Ba<sub>3</sub>Ga<sub>2</sub>O<sub>5</sub>Cl<sub>2</sub> (No. 139) / HSE06 hybrid DFT / calculated E<sub>g</sub> 2.73 eV
Fe<sub>2</sub>InSn<sub>3</sub> (No. 42) / DFT (PBE) / calculated E<sub>g</sub> 0.00 eV